First-principles data

Q: What does TASK give for Sb_Ti in ramsdellite titania in No. 62 (12.5% Sb-doped)?
A: The computed widest DOS gap near the Fermi level E_F is 3.185 eV and the computed ε(lowest unoccupied) − ε(highest occupied) is 0.000 eV.
Experimentally, undoped TiO2 (anatase, I41/amd) has a band gap of 3.23 eV.

Task: estimate the HSE06 result for orthorhombic In4GaN5 (indium gallium nitride) in No. 44.
Answer: volume per atom 15 Å^3/atom

Q: What does r²SCAN+rVV10 give for the (110) face of tetragonal V5Cr3 intermetallic in No. 123 (slab thickness = 4.1 Å) (remark: doubtful: it includes the strain energy of another functional's geometry)?
A: The γ_surf is 3.3 J/m2.

Task: estimate the PBEsol result for S_Se (next to 3 In and 1 Mg) in rhombohedral MgMnIn4Se8 (magnesium manganese indium selenide) in No. 160 (1 of 16 replaced) (remark: not the ground state).
Answer: substitutional energy -0.2 eV

Q: What does r²SCAN give for monoclinic Sc3GeTe2 in No. 15?
A: The volume per atom is 24 Å^3/atom.

Task: estimate the PBEsol result for the (010) face of monoclinic Hf2N2O in No. 11 (slab thickness = 5.1 Å).
Answer: ionization potential (IP) 4.0 eV

Task: estimate the r²SCAN result for the (100) surface of Ti5Cu in Cmmm (6.0 Å film).
Answer: electronic DOS in a window of about ±0.2 eV centered on the Fermi energy 1.524 states/eV per atom

Task: estimate the r²SCAN+SOC result for Cl_C in hexagonal Nb2CN in No. 187 (1 of 8 replaced).
Answer: substitutional energy 2.8 eV

Q: What does r²SCAN give for neutral V_Sn in hexagonal ScPdSn intermetallic in No. 190 (36-atom cell, μ_i = μ_i(pure element))?
A: The formation enthalpy is 2.5 eV.

Q: What does optB88-vdW give for the (100) face of tetragonal Nb3Si2 (niobium silicide) in No. 127 (slab thickness = 13.4 Å)?
A: The electronic DOS in a window of about ±0.2 eV centered on the Fermi energy is 0.699 states/eV per atom.

Task: estimate the HSE12 result for the (001) face of orthorhombic Ti2MoGe6 (titanium molybdenum germanide) in No. 21 (slab thickness = 20.1 Å).
Answer: electronic DOS in a window of about ±0.2 eV centered on the Fermi energy 0.421 states/eV per atom

Q: What does mBEEF give for Al_Zn in trigonal LaIrZn intermetallic in No. 157 (1 of 9 replaced) (remark: doubtful: it includes the strain energy of another functional's geometry)?
A: The substitutional energy is -0.8 eV.

Q: What does HSE06 give for P_C (site 4 of 4) in monoclinic GeSi3C3Sn in No. 5 (1 of 12 replaced)?
A: The substitutional energy is -0.6 eV.

Q: What does r²SCAN give for Ti substituting for Zr in Zr2Rh2Ag in P4/mbm (1 in 12)?
A: The electronic DOS in a window of about ±0.4 eV centered on the Fermi energy is 0.639 states/eV per atom.

Q: What does DD-r²SCANH give for Li5HF4 in R-3m?
A: The computed widest DOS gap near the Fermi level E_F is 9.033 eV and the computed ε(lowest unoccupied) − ε(highest occupied) is 9.033 eV.

Task: estimate the HSE06 result for Se substituting for S in K2MoO3S in P-1 (1 in 4).
Answer: computed widest DOS gap near the Fermi level E_F 3.939 eV and computed ε(lowest unoccupied) − ε(highest occupied) 3.939 eV

Task: estimate the r²SCAN result for S_C in AlTi2C MAX phase (1 of 8 replaced).
Answer: cell length a 3.085 Å, cell length c 13.73 Å, mean dopant–neighbour distance over the 6 closest atoms 2.265 Å and volumetric strain based on volume per atom 2.047 %

Q: What does r²SCAN give for In substituting for Ga in La5Ga2 in C2/c (1 in 8) (remark: doubtful: the cells may differ in a second way, such as a distortion that only some of them made, so their differences needn't come from the stated change)?
A: The cell length a is 10.65 Å, the unit-cell edge length b is 15.42 Å and the cell length c is 6.837 Å.

Q: What does r²SCAN give for rhombohedral Hf3RhS6 (hafnium rhodium sulfide) in No. 148?
A: The E_f is -1.6 eV/atom.

Q: What does HSE06 give for rock-salt HfN in Fm-3m?
A: The electronic DOS in a window of about ±0.4 eV centered on the Fermi energy is 0.260 states/eV per atom.

Task: estimate the OFR2 result for monoclinic ZrO (zirconium(II) oxide) in No. 12 (remark: doubtful: it includes the strain energy of another functional's geometry).
Answer: E_f -2.6 eV/atom

Q: What does SCAN+rVV10 give for the (110) face of monoclinic AuO (gold oxide) in No. 14 (slab thickness = 14.0 Å) (remark: doubtful)?
A: The work function Φ is 6.5 eV.

Task: estimate the r²SCAN result for a neutral N vacancy (4-fold site) in In5AlN2As4 in P3m1 (36-atom cell).
Answer: electronic DOS in a window of about ±0.4 eV centered on the Fermi energy 0.152 states/eV per atom

Q: What does PBEsol give for trigonal PdNi2InSb (palladium nickel indium antimonide) in No. 156?
A: The electronic DOS in a window of about ±0.2 eV centered on the Fermi energy is 0.533 states/eV per atom, the VRH shear modulus G is 49.99 GPa, the VRH-averaged elastic modulus E is 134.1 GPa, the c11 is 214.4 GPa, the c12 is 140.1 GPa and the c13 is 81.25 GPa.